4H-CSi (P63mc), pair made of arsenic on the silicon site and the nitrogen interstitial (As_Si–N_i), 4H polytype, charge +1, spin 1/2, on the quasi-cubic site of Si, about C1 symmetry, nucleus: Si with 4 C at 1.80 to 1.88 Å, 1.8 Å from the atom with the most spin
functional: HSE06
remark: the isotropic part lacks core polarization
isotropic ²⁹Si hyperfine coupling a: 31.8 MHz
axial ²⁹Si hyperfine coupling b (A∥ = a + 2b): 1.09 MHz

Si-I, substitutional iron atom (Fe_Si), charge 0, spin 2, about Cs symmetry, nucleus: Si with 4 Si at 2.33 to 2.36 Å, 3.9 Å from the atom with the most spin, mean of 2 alike
functional: DD-PBE0 on HSE06 geometries
remark: the isotropic part lacks core polarization
isotropic ²⁹Si hyperfine coupling a: -4.53 MHz
axial ²⁹Si hyperfine coupling b (A∥ = a + 2b): -1.05 MHz

beta-N4Si3 (P63/m), pair made of a silicon-on-nitrogen antisite defect and the hydrogen interstitial (Si_N–H_i), charge -1, spin 1/2, on the N site with 3 Si at a mean 1.74 Å, about C1 symmetry, nucleus: Si with 4 N at 1.71 to 1.74 Å, 4.75 Å from the atom with the most spin
functional: r2SCAN on HSE06 geometries
remark: this charge is never the stable one; the isotropic part lacks core polarization
isotropic ²⁹Si hyperfine coupling a: -23.1 MHz
axial ²⁹Si hyperfine coupling b (A∥ = a + 2b): -1.31 MHz

alpha-quartz SiO2 (P3221), B on Si's site, charge +1, spin 1, about C2 symmetry, nucleus: Si with 4 O at 1.59 to 1.69 Å, 1.69 Å from the atom with the most spin, mean of 2 alike
functional: PBEsol on HSE06 geometries
remark: a lower, rearranged state exists; HSE06, which gave the structure, may spread the hole too far; the isotropic part lacks core polarization
isotropic ²⁹Si hyperfine coupling a: 8.78 MHz
axial ²⁹Si hyperfine coupling b (A∥ = a + 2b): -0.32 MHz